Relaxed structures from a DFT study of an N vacancy near the interface of Si3N4 on the polar faces of GaN

They can include metastable forms and reference structures, such as a clean host or a free molecule. Learned potentials proposed many of the starting structures, and made any amorphous part.

A periodic cell (Ga75H21N145Si50, charge +2, net moment 1 μB), relaxed in r2SCAN:
291
Lattice="11.4786 0 0 -0.4415 11.4701 0 -0.2932 -0.2245 23.9293" pbc="T T T"
H 7.247 10.242 -0.001
N 10.194 1.235 0.411
N 9.201 4.324 0.641
N -0.018 6.535 0.735
N 4.311 11.045 0.743
N 1.7 0.385 0.821
N 7.001 1.921 0.768
N 3.873 2.681 0.844
N 6.158 4.944 0.76
N 2.16 8.795 0.848
N 10.541 9.592 0.803
N 3.05 5.732 0.857
N 8.312 7.318 0.945
N 5.267 8.043 0.883
N 0.791 3.522 0.956
N 7.428 10.364 0.985
Ga 8.733 2.445 1.262
Ga 9.238 10.938 1.315
Ga 6.535 0.23 1.437
Ga 3.388 0.859 1.449
Ga 0.427 1.61 1.404
Ga 5.721 3.131 1.424
Ga 4.753 6.23 1.416
Ga 1.79 6.98 1.437
Ga 10.118 7.823 1.444
Ga 0.85 10.14 1.399
Ga 2.647 4.051 1.537
Ga 10.928 4.803 1.514
Ga 7.866 5.517 1.469
Ga 3.917 9.302 1.485
Ga 6.997 8.579 1.563
N 8.802 2.475 3.264
N 9.225 10.917 3.287
N 6.538 0.168 3.385
N 3.482 0.919 3.395
N 0.366 1.702 3.356
N 5.668 3.231 3.37
N 2.588 3.973 3.449
N 10.961 4.786 3.404
N 7.889 5.516 3.379
N 4.819 6.287 3.378
N 1.701 7.053 3.392
N 10.104 7.826 3.369
N 3.912 9.337 3.402
N 0.821 10.094 3.365
N 7.005 8.585 3.46
Ga 1.697 0.416 4.007
Ga 10.094 1.209 4.005
Ga 7.019 1.962 3.969
Ga 3.92 2.696 4.048
Ga 0.815 3.47 4.032
Ga 9.203 4.229 4.022
Ga 6.109 5.004 4.026
Ga 3.04 5.781 4.026
Ga 8.345 7.307 4.041
Ga 2.129 8.838 4.037
Ga 10.536 9.634 3.999
Ga 7.459 10.401 4.007
Ga -0.05 6.571 4.053
Ga 5.231 8.058 4.059
Ga 4.351 11.128 4.055
N 7.012 1.97 5.931
N 10.532 9.638 5.947
N 1.695 0.441 5.967
N 10.095 1.21 5.96
N 3.912 2.724 5.987
N 0.816 3.491 5.974
N 9.211 4.256 5.957
N 6.119 5.018 5.962
N 3.029 5.788 5.971
N -0.063 6.566 5.986
N 8.341 7.327 5.97
N 5.229 8.079 5.988
N 2.134 8.861 5.978
N 7.457 10.399 5.953
N 4.348 11.142 5.994
Ga 6.563 0.193 6.6
Ga 3.454 0.949 6.627
Ga 0.384 1.713 6.634
Ga 8.763 2.474 6.6
Ga 5.681 3.23 6.6
Ga 2.585 4.004 6.616
Ga 10.983 4.77 6.606
Ga 7.882 5.539 6.581
Ga 4.793 6.287 6.611
Ga 1.717 7.072 6.607
Ga 10.102 7.866 6.608
Ga 7.003 8.613 6.58
Ga 3.9 9.356 6.615
Ga 0.813 10.138 6.631
Ga 9.215 10.899 6.616
N 8.757 2.494 8.546
N 5.671 3.237 8.548
N 7.878 5.566 8.513
N 1.72 7.085 8.543
N 6.996 8.626 8.52
N 6.548 0.194 8.559
N 3.449 0.966 8.577
N 0.39 1.724 8.601
N 2.581 4.014 8.57
N 10.994 4.786 8.553
N 4.792 6.286 8.553
N 10.109 7.904 8.552
N 3.898 9.352 8.552
N 0.82 10.149 8.597
N 9.213 10.907 8.57
Ga 9.204 4.3 9.128
Ga -0.054 6.602 9.135
Ga 8.335 7.358 9.122
Ga 5.239 8.078 9.144
Ga 10.086 1.226 9.191
Ga 6.991 1.977 9.191
Ga 3.904 2.748 9.216
Ga 0.834 3.511 9.243
Ga 6.127 5.017 9.165
Ga 3.018 5.799 9.2
Ga 2.137 8.858 9.216
Ga 7.442 10.395 9.183
Ga 4.319 11.14 9.166
Ga 1.711 0.446 9.281
Ga 10.545 9.68 9.276
N 8.346 7.395 11.039
N 10.061 1.254 11.127
N 9.194 4.353 11.051
N 6.137 4.998 11.118
N 3.008 5.811 11.147
N -0.061 6.649 11.054
N 5.251 8.05 11.083
N 4.272 11.104 11.102
N 6.987 1.971 11.163
N 3.902 2.766 11.176
N 0.825 3.536 11.242
N 2.148 8.844 11.171
N 7.425 10.402 11.151
N 1.725 0.45 11.27
N 10.552 9.756 11.307
Ga 10.96 4.881 11.635
Ga 6.472 0.162 11.698
Ga 8.771 2.574 11.681
Ga 7.868 5.641 11.699
Ga 4.794 6.26 11.716
Ga 10.095 7.913 11.725
Ga 7 8.601 11.705
Ga 3.935 9.294 11.725
Ga 3.501 0.978 11.845
Ga 0.344 1.722 11.844
Ga 5.67 3.237 11.783
Ga 1.676 7.063 11.795
Ga 9.124 11.012 11.845
Ga 2.603 4.06 11.904
Ga 0.923 10.123 11.972
H 0.177 1.512 13.379
N 6.062 -0.025 13.525
H 3.865 1.181 13.46
N 8.934 2.97 13.534
N 10.784 5.229 13.569
N 8.07 5.805 13.617
N 4.996 6.116 13.63
N 10.004 7.846 13.633
N 6.987 8.305 13.611
N 1.404 7.165 13.723
N 4.065 8.708 13.727
N 2.947 4.269 13.784
N 9 0.016 13.9
N 5.557 3.167 13.886
N 1.555 9.875 13.912
H -0.03 4.553 13.976
Si 9.134 4.595 14.041
H 6.528 3.398 14.124
Si 8.411 7.434 14.142
H 4.285 9.656 14.077
Si -0.21 6.854 14.244
Si 5.497 7.626 14.19
H 0.399 2.655 14.389
Si 4.537 4.66 14.375
Si 2.373 8.401 14.416
Si 5.52 1.33 14.517
H 9.289 10.986 14.454
Si 6.936 11.192 14.57
Si 8.785 1.724 14.676
N 0.506 3.397 15.092
N 7.202 1.383 15.233
Si 2.132 3.888 15.21
Si 0.864 10.672 15.184
N 1.469 0.878 15.467
N 9.17 4.35 15.713
N 10.649 10.654 15.673
N 4.619 0.492 15.904
N 10.036 1.834 15.89
N 3.309 2.772 15.883
N 5.705 7.655 15.926
N 8.494 7.856 15.869
N 6.611 10.2 15.898
N -0.372 6.78 16.012
Si 10.567 3.447 16.094
N 4.651 4.865 16.15
N 2.783 8.154 16.114
Si -0.147 0.828 16.257
Si 2.956 1.206 16.301
N 1.9 5.249 16.308
H 9.05 5.168 16.291
Si 7.068 8.623 16.417
Si 4.344 8.009 16.812
N 1.32 10.18 16.828
Si 9.852 7.599 16.893
Si 5.318 10.935 16.863
H 6.317 2.139 17.009
Si 4.428 3.369 17.044
Si 0.463 5.666 17.096
Si 3.345 5.403 17.167
Si -0.329 10.233 17.285
Si 2.574 9.357 17.465
N 4.31 9.641 17.462
N 11.009 4.153 17.568
N 5.611 2.383 17.715
H 6.877 6.288 17.801
N -0.152 0.346 17.985
N 2.498 1.427 17.956
N 10.459 8.876 17.959
N 6.925 0.192 18.139
N 9.517 6.46 18.129
N 3.794 6.806 18.092
N 7.198 8.848 18.118
N 3.334 4.072 18.26
H 1.988 0.66 18.371
N 0.815 6.466 18.648
Si 7.984 6.057 18.744
H 8.598 1.961 18.825
Si 9.803 3.837 18.84
Si 7.467 10.434 18.835
Si 2.457 2.797 19
Si 5.936 1.304 19.095
N 9.544 2.155 19.146
N 8.126 4.387 19.086
N 2.2 8.925 19.137
Si 2.279 7.199 19.265
Si 10.402 0.673 19.428
Si 10.716 6.447 19.402
N 9.079 10.629 19.495
Si 6.671 8.228 19.673
Si 10.245 9.252 19.658
N 4.988 0.021 19.892
Si 4.402 6.461 19.886
N 0.971 2.853 20.022
N 10.505 4.876 20.04
N 5.372 4.991 20.147
N 3.581 2.416 20.229
N 7.64 6.931 20.213
N 5.059 8.035 20.16
N 6.259 2.537 20.313
N 6.718 9.862 20.275
Si 7.03 4.065 20.352
N 10.145 7.693 20.42
N 2.186 0.259 20.529
Si 1.812 9.99 20.523
N 0.087 9.841 20.572
Si 4.777 3.446 20.727
Si 4.873 9.823 20.745
Si 3.783 0.803 20.771
Si 0.05 3.982 20.953
Si 1.147 1.458 21.144
H -0.275 10.639 21.107
N 11.01 0.811 21.191
Si 8.791 7.39 21.489
N 3.233 9.824 21.597
Si 7.325 10.144 21.888
N 8.381 0.33 22.129
N 7.374 4.279 22.093
N 0.509 7.486 22.073
H 0.153 8.435 22.153
N 8.303 8.805 22.252
N 4.122 0.927 22.448
N 10.283 3.047 22.356
N 4.519 3.667 22.412
N 0.611 4.82 22.359
N 5.594 10.177 22.359
Si 9.855 1.192 22.499
N 9.485 6.029 22.459
H 7.597 0.841 22.554
N 1.716 2.282 22.582
H 5.564 6.108 22.57
Si 8.941 4.399 22.826
Si -0.293 6.219 22.908
Si 4.093 10.804 22.924
Si 5.813 4.699 22.951
Si 3.485 2.39 23.055
Si 0.513 3.334 23.215
H 10.161 9.325 23.713
H 5.011 7.87 23.793
H 1.92 8.546 23.756
H 7.997 7.216 23.862

A periodic cell (Ga75H21N145Si50, charge +3), relaxed in r2SCAN:
291
Lattice="11.4786 0 0 -0.4415 11.4701 0 -0.2932 -0.2245 23.9293" pbc="T T T"
H 7.285 10.268 0.004
N 10.204 1.262 0.402
N 0.084 6.621 0.546
N 9.234 4.373 0.603
N 6.18 4.969 0.745
N 7.022 1.952 0.77
N 3.881 2.702 0.847
N 2.205 8.847 0.824
N 10.575 9.639 0.762
N 4.329 11.084 0.768
N 1.719 0.431 0.892
N 0.809 3.561 0.923
N 3.092 5.759 0.872
N 8.346 7.348 0.912
N 5.301 8.074 0.88
N 7.453 10.395 0.99
Ga 8.757 2.491 1.246
Ga 10.168 7.845 1.348
Ga 9.261 10.966 1.307
Ga 6.562 0.259 1.438
Ga 0.417 1.666 1.406
Ga 5.738 3.165 1.412
Ga 10.971 4.891 1.425
Ga 7.893 5.549 1.438
Ga 4.805 6.261 1.408
Ga 1.822 7.031 1.386
Ga 0.875 10.153 1.39
Ga 3.432 0.896 1.475
Ga 2.659 4.069 1.523
Ga 3.956 9.332 1.492
Ga 7.036 8.605 1.557
N 8.827 2.504 3.249
N 10.991 4.833 3.335
N 10.141 7.848 3.3
N 9.252 10.941 3.278
N 6.564 0.194 3.386
N 3.502 0.945 3.411
N 0.385 1.734 3.352
N 5.688 3.256 3.362
N 2.609 4.003 3.435
N 7.913 5.542 3.353
N 4.844 6.311 3.37
N 1.73 7.083 3.352
N 3.942 9.361 3.406
N 0.849 10.124 3.353
N 7.035 8.608 3.454
Ga 1.714 0.445 4.01
Ga 10.112 1.233 3.998
Ga 7.044 1.99 3.962
Ga 3.942 2.728 4.046
Ga 0.829 3.513 4.008
Ga 9.237 4.264 3.986
Ga 6.139 5.027 4.014
Ga 3.062 5.811 4.01
Ga -0.023 6.603 4.02
Ga 8.384 7.33 4.01
Ga 2.158 8.861 4.025
Ga 10.559 9.648 3.974
Ga 7.486 10.424 4.001
Ga 5.263 8.081 4.055
Ga 4.38 11.15 4.06
N 7.033 1.988 5.926
N 9.239 4.275 5.93
N 8.37 7.343 5.947
N 10.555 9.651 5.928
N 7.48 10.415 5.949
N 1.714 0.458 5.968
N 10.116 1.226 5.953
N 3.929 2.743 5.986
N 0.835 3.512 5.955
N 6.141 5.035 5.953
N 3.049 5.808 5.959
N -0.039 6.584 5.96
N 5.252 8.094 5.985
N 2.154 8.877 5.969
N 4.368 11.16 5.998
Ga 6.587 0.209 6.597
Ga 3.473 0.965 6.628
Ga 0.403 1.733 6.627
Ga 8.786 2.494 6.588
Ga 5.703 3.247 6.595
Ga 2.602 4.025 6.608
Ga 11.003 4.791 6.592
Ga 7.91 5.556 6.563
Ga 4.814 6.302 6.605
Ga 1.736 7.087 6.6
Ga 10.127 7.88 6.596
Ga 7.03 8.625 6.57
Ga 3.921 9.37 6.611
Ga 0.832 10.151 6.626
Ga 9.24 10.912 6.607
N 8.777 2.501 8.54
N 5.687 3.244 8.547
N 11.013 4.795 8.544
N 7.899 5.572 8.501
N 1.738 7.092 8.541
N 10.13 7.909 8.545
N 7.016 8.63 8.514
N 6.567 0.199 8.558
N 3.466 0.975 8.584
N 0.41 1.733 8.6
N 2.597 4.024 8.567
N 4.809 6.293 8.551
N 3.913 9.359 8.553
N 0.838 10.155 8.598
N 9.235 10.913 8.566
Ga 9.224 4.306 9.122
Ga -0.036 6.607 9.136
Ga 8.356 7.363 9.116
Ga 5.258 8.085 9.139
Ga 10.105 1.231 9.189
Ga 7.01 1.983 9.186
Ga 3.919 2.759 9.216
Ga 0.85 3.519 9.24
Ga 6.149 5.024 9.155
Ga 3.035 5.806 9.2
Ga 2.153 8.863 9.22
Ga 7.463 10.4 9.176
Ga 4.339 11.145 9.165
Ga 1.727 0.45 9.283
Ga 10.563 9.682 9.277
N 9.211 4.349 11.049
N 8.366 7.393 11.037
N 10.079 1.249 11.131
N 6.157 4.997 11.114
N -0.045 6.643 11.06
N 5.263 8.048 11.084
N 7.441 10.399 11.147
N 4.287 11.1 11.109
N 7 1.966 11.161
N 3.914 2.769 11.189
N 0.841 3.534 11.248
N 3.024 5.808 11.159
N 2.158 8.838 11.183
N 1.74 0.442 11.284
N 10.568 9.749 11.32
Ga 10.972 4.877 11.644
Ga 6.491 0.156 11.696
Ga 8.786 2.569 11.678
Ga 7.888 5.639 11.692
Ga 4.816 6.255 11.711
Ga 10.112 7.906 11.735
Ga 7.016 8.598 11.699
Ga 3.946 9.286 11.735
Ga 3.517 0.974 11.842
Ga 5.691 3.236 11.779
Ga 1.685 7.057 11.807
Ga 9.137 11.006 11.847
Ga 0.358 1.719 11.854
Ga 2.613 4.059 11.909
Ga 0.936 10.114 11.993
H 0.206 1.518 13.392
N 6.077 -0.036 13.529
H 3.899 1.181 13.472
N 8.932 2.954 13.533
N 10.788 5.208 13.585
N 8.081 5.801 13.619
N 5.018 6.098 13.632
N 10.017 7.814 13.646
N 6.995 8.3 13.601
N 1.417 7.119 13.746
N 4.067 8.68 13.741
N 2.953 4.29 13.825
N 9.001 -0.008 13.918
N 5.562 3.155 13.892
H -0.035 4.522 13.988
N 1.561 9.81 13.961
H 6.535 3.377 14.132
Si 9.137 4.576 14.052
H 4.275 9.624 14.107
Si 8.412 7.437 14.156
Si 5.509 7.626 14.196
Si -0.204 6.821 14.289
H 0.434 2.639 14.428
Si 4.57 4.647 14.403
Si 5.518 1.315 14.513
Si 2.394 8.344 14.464
H 9.294 10.962 14.463
Si 6.936 11.171 14.597
Si 8.796 1.706 14.677
N 0.516 3.387 15.126
N 7.203 1.37 15.228
Si 2.119 3.923 15.276
Si 0.882 10.587 15.257
N 1.482 0.8 15.503
N 9.166 4.324 15.72
N 10.658 10.607 15.699
N 4.614 0.477 15.912
N 10.052 1.81 15.884
N 3.275 2.759 15.884
N 5.712 7.659 15.909
N 8.491 7.874 15.869
N 6.575 10.19 15.923
Si 10.567 3.429 16.118
N -0.369 6.765 16.059
N 4.648 4.827 16.153
N 2.806 8.05 16.157
Si -0.15 0.782 16.27
Si 2.953 1.181 16.31
H 9.043 5.135 16.309
N 1.899 5.25 16.396
Si 7.057 8.611 16.435
Si 9.828 7.583 16.914
Si 4.38 7.948 16.873
N 1.313 10.058 16.905
Si 5.272 10.894 16.906
H 6.29 2.107 17.043
Si 4.398 3.357 17.055
Si 3.378 5.432 17.229
Si 0.452 5.665 17.203
Si -0.344 10.192 17.32
N 4.244 9.596 17.506
N 10.974 4.135 17.598
Si 2.505 9.161 17.618
N 5.546 2.318 17.717
H 6.789 6.291 17.756
N -0.161 0.32 18.001
N 2.494 1.412 17.961
N 10.405 8.862 17.979
N 9.423 6.421 18.101
N 4.029 6.746 18.08
N 7.137 8.823 18.139
N 6.874 0.167 18.163
H 1.946 0.651 18.343
N 3.321 4.047 18.269
Si 7.877 6.049 18.708
Si 9.699 3.823 18.821
N 0.697 6.417 18.785
H 8.519 1.924 18.875
Si 7.418 10.407 18.859
Si 2.423 2.783 19.007
N 8.021 4.37 19.028
Si 5.894 1.279 19.13
N 9.482 2.134 19.125
N 2.086 8.793 19.309
Si 10.359 0.667 19.422
Si 10.56 6.417 19.428
N 9.029 10.634 19.5
Si 6.577 8.198 19.7
Si 10.172 9.249 19.671
Si 4.24 6.519 19.823
N 4.947 0.01 19.923
N 0.914 2.806 19.994
Si 1.821 7.121 19.993
N 10.365 4.826 20.061
N 5.283 5.01 20.167
N 7.521 6.874 20.216
N 4.963 8.061 20.21
N 3.518 2.413 20.264
N 6.197 2.562 20.3
Si 6.946 4.12 20.334
N 9.962 7.717 20.349
N 6.671 9.839 20.294
N 2.148 0.242 20.522
Si 1.756 9.989 20.583
Si 4.711 3.472 20.729
N 0.018 9.796 20.665
Si 3.739 0.797 20.79
Si 4.817 9.797 20.784
Si -0.045 3.911 20.91
Si 1.108 1.435 21.133
N 10.97 0.798 21.186
H -0.362 10.575 21.212
Si 8.714 7.386 21.468
H 0.381 8.147 21.489
N 0.843 7.232 21.566
N 3.18 9.841 21.664
Si 7.276 10.127 21.901
N 7.374 4.327 22.072
N 8.352 0.316 22.15
N 10.275 3.044 22.329
N 0.656 4.736 22.262
N 8.219 8.772 22.283
N 4.499 3.671 22.428
N 9.568 6.069 22.393
N 5.559 10.177 22.384
N 4.102 0.931 22.46
Si 9.826 1.192 22.487
H 7.574 0.826 22.587
N 1.695 2.221 22.589
H 5.527 6.131 22.567
Si -0.119 6.225 22.669
Si 8.961 4.457 22.782
Si 5.804 4.726 22.929
Si 4.074 10.817 22.948
Si 3.473 2.391 23.057
Si 0.51 3.308 23.179
H 1.973 8.612 23.732
H 10.217 9.394 23.67
H 7.995 7.279 23.833
H 5.046 7.908 23.79

A periodic cell (Ga75H21N145Si50, charge +3), relaxed in r2SCAN:
291
Lattice="11.4786 0 0 -0.4415 11.4701 0 -0.2932 -0.2245 23.9293" pbc="T T T"
H 7.368 10.227 0.011
N 10.222 1.254 0.409
N 9.255 4.365 0.606
N 0.131 6.617 0.57
N 7.045 1.94 0.748
N 6.213 4.957 0.725
N 1.74 0.407 0.82
N 3.112 5.749 0.816
N 2.227 8.836 0.848
N 10.601 9.631 0.792
N 4.349 11.064 0.761
N 3.903 2.685 0.853
N 0.834 3.561 0.916
N 5.326 8.062 0.885
N 8.364 7.329 0.952
N 7.478 10.382 0.999
Ga 8.77 2.47 1.267
Ga 9.282 10.96 1.342
Ga 6.58 0.25 1.435
Ga 0.468 1.636 1.4
Ga 5.76 3.148 1.412
Ga 10.995 4.865 1.45
Ga 4.811 6.244 1.403
Ga 1.879 7.015 1.42
Ga 10.192 7.843 1.387
Ga 0.911 10.168 1.426
Ga 3.423 0.874 1.476
Ga 2.696 4.079 1.526
Ga 7.904 5.527 1.466
Ga 3.98 9.321 1.51
Ga 7.045 8.599 1.588
N 0.403 1.727 3.345
N 8.842 2.496 3.254
N 11.006 4.825 3.345
N 10.157 7.84 3.319
N 9.268 10.934 3.297
N 6.578 0.187 3.381
N 3.518 0.934 3.41
N 5.705 3.248 3.356
N 2.626 3.996 3.433
N 7.927 5.53 3.369
N 4.861 6.301 3.365
N 1.749 7.074 3.368
N 3.959 9.352 3.416
N 0.865 10.114 3.375
N 7.049 8.601 3.474
Ga 1.731 0.438 4.022
Ga 10.134 1.23 4.009
Ga 7.054 1.982 3.972
Ga 3.956 2.717 4.048
Ga 0.851 3.5 4.016
Ga 9.251 4.254 4.005
Ga 6.146 5.017 4.026
Ga 3.082 5.799 4.025
Ga -0.002 6.595 4.039
Ga 8.396 7.321 4.031
Ga 2.173 8.855 4.046
Ga 10.579 9.644 3.999
Ga 7.496 10.421 4.019
Ga 5.273 8.067 4.07
Ga 4.393 11.146 4.068
N 7.04 1.984 5.929
N 9.248 4.27 5.939
N 10.563 9.646 5.943
N 1.721 0.454 5.974
N 10.125 1.222 5.958
N 3.939 2.739 5.984
N 0.844 3.507 5.958
N 6.149 5.03 5.958
N 3.059 5.802 5.966
N -0.03 6.579 5.97
N 8.378 7.338 5.959
N 5.259 8.088 5.993
N 2.164 8.872 5.981
N 7.486 10.412 5.959
N 4.377 11.156 6.002
Ga 6.591 0.207 6.609
Ga 3.481 0.964 6.635
Ga 0.411 1.73 6.637
Ga 8.793 2.489 6.597
Ga 5.707 3.243 6.603
Ga 2.612 4.018 6.617
Ga 11.013 4.785 6.604
Ga 7.914 5.55 6.576
Ga 4.821 6.296 6.619
Ga 1.747 7.083 6.613
Ga 10.135 7.875 6.612
Ga 7.035 8.621 6.584
Ga 3.93 9.366 6.623
Ga 0.842 10.148 6.639
Ga 9.246 10.909 6.619
N 8.777 2.501 8.543
N 5.686 3.246 8.55
N 11.014 4.793 8.549
N 7.899 5.571 8.508
N 1.741 7.091 8.548
N 7.015 8.63 8.523
N 6.565 0.202 8.564
N 3.465 0.976 8.585
N 0.41 1.73 8.603
N 2.599 4.022 8.57
N 4.809 6.292 8.558
N 10.131 7.907 8.555
N 3.914 9.358 8.558
N 0.84 10.153 8.605
N 9.233 10.912 8.572
Ga 9.225 4.306 9.128
Ga -0.032 6.605 9.142
Ga 8.355 7.362 9.125
Ga 10.105 1.231 9.194
Ga 7.008 1.988 9.191
Ga 3.918 2.759 9.228
Ga 0.853 3.516 9.248
Ga 6.146 5.024 9.168
Ga 3.035 5.803 9.213
Ga 5.254 8.084 9.152
Ga 2.155 8.861 9.231
Ga 7.459 10.401 9.184
Ga 4.333 11.145 9.169
Ga 1.727 0.45 9.291
Ga 10.565 9.684 9.284
N 8.356 7.397 11.043
N 10.073 1.249 11.131
N 9.207 4.351 11.053
N 6.147 5.003 11.121
N -0.045 6.644 11.061
N 5.251 8.053 11.092
N 4.27 11.104 11.104
N 6.992 1.981 11.161
N 3.905 2.774 11.193
N 0.834 3.531 11.245
N 3.017 5.806 11.163
N 2.154 8.838 11.193
N 7.426 10.407 11.153
N 1.732 0.442 11.289
N 10.562 9.753 11.319
Ga 10.972 4.876 11.637
Ga 6.471 0.174 11.687
Ga 8.78 2.568 11.677
Ga 7.879 5.639 11.697
Ga 4.804 6.259 11.728
Ga 10.11 7.907 11.726
Ga 7.002 8.603 11.702
Ga 3.94 9.294 11.747
Ga 3.506 0.982 11.846
Ga 5.677 3.246 11.794
Ga 1.686 7.054 11.818
Ga 9.127 11.009 11.844
Ga 0.352 1.72 11.857
Ga 2.599 4.062 11.934
Ga 0.932 10.112 11.998
H 0.198 1.519 13.395
N 6.02 0.007 13.504
H 3.857 1.209 13.485
N 8.949 2.947 13.529
N 10.799 5.204 13.58
N 8.084 5.788 13.619
N 4.993 6.106 13.645
N 10.018 7.821 13.632
N 6.981 8.288 13.601
N 2.899 4.294 13.829
N 1.411 7.117 13.757
N 4.063 8.684 13.764
N 8.963 0.008 13.911
N 5.518 3.179 13.896
H -0.02 4.524 13.981
Si 9.148 4.57 14.028
N 1.568 9.811 13.971
Si 8.412 7.427 14.115
H 4.265 9.633 14.122
H 6.483 3.408 14.158
Si 5.498 7.613 14.203
Si -0.209 6.827 14.261
H 0.433 2.629 14.426
Si 4.497 4.666 14.394
Si 5.458 1.344 14.504
Si 2.39 8.333 14.467
H 9.232 10.955 14.46
Si 6.879 11.234 14.553
Si 8.763 1.715 14.68
N 0.511 3.363 15.143
N 7.167 1.41 15.22
Si 0.864 10.579 15.247
Si 2.113 3.912 15.278
N 1.451 0.786 15.521
N 9.192 4.315 15.697
N 10.637 10.58 15.711
N 8.483 7.921 15.817
N 6.496 10.227 15.843
N 4.564 0.462 15.912
N 10.022 1.785 15.908
N 3.255 2.743 15.901
N 5.727 7.662 15.934
N -0.412 6.765 16.049
Si 10.564 3.395 16.105
N 4.569 4.842 16.159
H 9.158 5.167 16.233
N 2.804 8.005 16.183
Si -0.169 0.76 16.271
Si 2.928 1.177 16.322
Si 7.059 8.697 16.337
N 1.839 5.24 16.45
H 7.053 5.577 16.787
Si 9.777 7.588 16.871
Si 4.383 7.907 16.889
N 1.294 10.029 16.902
Si 5.225 10.896 16.865
H 6.251 2.127 17.044
Si 4.362 3.353 17.054
Si 0.364 5.643 17.17
Si 3.323 5.414 17.271
Si -0.354 10.164 17.319
Si 2.532 9.162 17.541
N 4.257 9.566 17.534
N 10.934 4.114 17.606
N 5.537 2.37 17.74
N -0.16 0.285 18.012
N 2.469 1.383 17.981
N 9.264 6.391 17.998
N 10.38 8.827 17.991
N 7.248 9.017 18.016
N 6.858 0.214 18.126
Si 7.681 5.729 18.094
N 4.03 6.696 18.154
N 3.294 4.031 18.299
H 1.933 0.619 18.365
H 8.561 1.815 18.793
Si 9.666 3.731 18.789
N 0.438 6.425 18.811
Si 7.444 10.525 18.821
N 7.986 4.234 18.892
Si 2.42 2.758 19.012
Si 5.867 1.273 19.101
N 9.482 2.068 19.149
N 6.773 6.679 19.168
N 2.019 8.798 19.291
Si 10.412 0.655 19.45
Si 10.232 6.324 19.391
Si 6.565 8.325 19.422
Si 5.092 6.432 19.54
N 9.035 10.667 19.531
Si 10.061 9.249 19.635
N 4.918 -0.041 19.891
Si 1.238 7.423 19.88
N 0.887 2.797 20.007
N 10.22 4.761 20.083
N 5.379 4.83 20.153
N 5.028 8.081 20.193
N 6.729 9.859 20.245
N 3.526 2.369 20.264
Si 7.002 3.987 20.28
N 9.626 7.688 20.284
N 6.248 2.435 20.357
N 2.116 0.231 20.542
N -0.04 9.723 20.644
Si 1.732 10.012 20.61
Si 3.734 0.754 20.782
Si 4.767 3.351 20.759
Si 4.799 9.764 20.756
Si -0.105 3.889 20.907
N 10.988 0.769 21.227
Si 1.111 1.444 21.164
H -0.43 10.486 21.224
N 0.759 7.272 21.568
N 3.153 9.817 21.657
Si 8.951 7.52 21.805
H 0.524 8.243 21.785
Si 7.226 10.181 21.871
N 7.439 4.332 22.015
N 8.35 0.318 22.17
N 0.65 4.738 22.222
N 10.293 3.043 22.327
N 5.542 10.163 22.343
N 4.102 0.904 22.449
N 4.549 3.627 22.435
N 8.163 8.811 22.373
Si 9.838 1.172 22.518
H 5.564 6.096 22.515
N 9.627 6.086 22.468
H 7.588 0.832 22.64
N 1.734 2.244 22.582
Si -0.071 6.187 22.741
Si 8.985 4.412 22.796
Si 5.839 4.699 22.912
Si 4.065 10.799 22.949
Si 3.5 2.368 23.071
Si 0.558 3.317 23.18
H 10.291 9.434 23.702
H 5.069 7.904 23.795
H 2.015 8.621 23.758
H 7.939 7.229 23.883
